lithium orthovanadate in P2/c, -3% [010] uniaxial strain, lateral dimensions fixed
functional: r²SCAN
hole mass (harmonic mean over directions): 1.469 m_e
energy relative to the unstrained cell: 5.707 meV/atom
uniaxial stress, positive in tension: -6.854 GPa

C₃H₉ClSi in P2₁/m, at p = 0.5 GPa
functional: rVV10
remark: doubtful
hole mass (harmonic mean over directions): 1.752 m_e

B-tantalum pentoxide in C2/c
functional: GGA-PBEsol
hole mass (harmonic mean over directions): 3.911 m_e

Cs2HfClBr5 in I4mm
functional: DFT-LDA
remark: doubtful
hole mass (harmonic mean over directions): 1.281 m_e

C₅H₃ClN₂O₂ in P1, at p = 4 GPa
functional: rVV10
hole mass (harmonic mean over directions): 4.650 m_e
median energy of the optical transitions: 5.675 eV

BaMg₃Ge₈O₂₀ in Pm
functional: r²SCAN
remark: doubtful: two programs disagree under PBEsol
hole mass (harmonic mean over directions): 2.613 m_e

C₂H₄Se₂ in Pna2₁
functional: PBEsol+D3(BJ)
hole mass (harmonic mean over directions): 2.096 m_e

As₄SO₇ in P1̄, at p = 6 GPa
functional: SOGGA
remark: doubtful
hole mass (harmonic mean over directions): 1.142 m_e

Mg2CdZnO4 in P3m1, +2.4% biaxial strain in the (0001) plane, other dimensions held
functional: GGA-PBEsol
hole mass (harmonic mean over directions): 0.883 m_e
energy relative to the unstrained cell: 10.86 meV/atom
mean in-plane stress, positive in tension: 5.626 GPa

C₈H₁₂N₄ in P1̄, +2.4% strain applied along the [001] axis
functional: r²SCAN+D3(BJ)
remark: doubtful
hole mass (harmonic mean over directions): 7.978 m_e

Zn2TiO4 in P4322, -1.5% biaxial strain in the (001) plane
functional: GGA-PBEsol
remark: doubtful
hole mass (harmonic mean over directions): 1.599 m_e

thallium lead iodide in Cmcm, +3.6% (001) biaxial strain
functional: GGA-PBEsol
hole mass (harmonic mean over directions): 0.749 m_e
energy relative to the unstrained cell: 9.252 meV/atom
mean in-plane stress, positive in tension: 0.983 GPa

Cs2NiCl5 in P4/mmm
functional: r²SCAN+rVV10
hole mass (harmonic mean over directions): 0.937 m_e
largest spin moment on one atom: 0.802 μB

KLiSn4Cl10 in I422
functional: r²SCAN
remark: doubtful
hole mass (harmonic mean over directions): 1.248 m_e

PbTi₄O₉ in C2
functional: GGA-PBEsol
hole mass (harmonic mean over directions): 3.045 m_e
shear modulus (Hill average): 18.31 GPa
Young's modulus (Hill average): 50.93 GPa
Poisson's ratio (Hill average): 0.391
longitudinal speed of sound in a polycrystal: 4.618 km/s

CuInSi2O6 in R3
functional: GGA-PBEsol
remark: doubtful: the gap is so narrow that the bands may be inverted
hole mass (harmonic mean over directions): 3.998 m_e

Cu₃AgAl₄O₈ in R3̄m
functional: HSE
remark: doubtful
hole mass (harmonic mean over directions): 1.038 m_e

ordered Rb₂Se₀.₂₅S₀.₂₅Te₀.₅ in P2/m
functional: SCAN+rVV10
remark: doubtful
hole mass (harmonic mean over directions): 2.692 m_e

Ba₂CoZnO₂S₂ in P3m1, +2.4% (0001) biaxial strain
functional: GGA-PBEsol
hole mass (harmonic mean over directions): 1.448 m_e
largest spin moment on one atom: 2.324 μB
energy relative to the unstrained cell: 7.519 meV/atom
mean in-plane stress, positive in tension: 2.519 GPa

Li₂ScInS₄ in P222₁
functional: r²SCAN
remark: doubtful
hole mass (harmonic mean over directions): 1.515 m_e

ordered Al₂CS₀.₅Se₀.₅ in I4̄
functional: MS2
hole mass (harmonic mean over directions): 0.467 m_e

C₃₄H₁₆ in P2₁/c, -2.25% (001) biaxial strain
functional: rVV10
hole mass (harmonic mean over directions): 2.413 m_e
energy relative to the unstrained cell: 0.571 meV/atom
mean in-plane stress, positive in tension: -0.474 GPa

Cs3Rb2CuBiSb in R3m
functional: r²SCAN
remark: doubtful
hole mass (harmonic mean over directions): 1.165 m_e

KAlSiO₄ in I4̄, -1% (001) biaxial strain
functional: r²SCAN
hole mass (harmonic mean over directions): 2.486 m_e
median energy of the optical transitions: 13.83 eV
energy relative to the unstrained cell: 1.208 meV/atom
mean in-plane stress, positive in tension: -1.054 GPa

Pb₄Zr₃O₁₀ in I4/mmm
functional: GGA-PBEsol
hole mass (harmonic mean over directions): 0.579 m_e

Na₃PTe₄ in Pmn2₁
functional: PBEsol+D3(BJ)
hole mass (harmonic mean over directions): 0.693 m_e

Ba₃ZnAs₂O in P4/mmm, at p = 2 GPa
functional: GLLB-SC
hole mass (harmonic mean over directions): 0.352 m_e

C₄H₁₆B₅NO₁₁ in P1, +1.5% (001) biaxial strain
functional: r²SCAN+rVV10
remark: doubtful: the cell isn't fully relaxed
hole mass (harmonic mean over directions): 8.614 m_e
mean in-plane stress, positive in tension: 0.453 GPa

TlC₄O₂F₂ in P1̄, +0.75% strain applied along the [010] axis
functional: r²SCAN
remark: doubtful
hole mass (harmonic mean over directions): 2.774 m_e

CdSn3O4 in I4mm
functional: DFT-LDA
hole mass (harmonic mean over directions): 0.618 m_e

K₅AgO₂Se in P4/mmm, +2% strain applied along the [001] axis
functional: PBEsol+D3
hole mass (harmonic mean over directions): 2.279 m_e

Zn₃Ga₃Si₂TaO₁₄ in P321, fixed Zn₃Al₃Si₂TaO₁₄ cell
functional: r²SCAN
remark: doubtful
hole mass (harmonic mean over directions): 7.181 m_e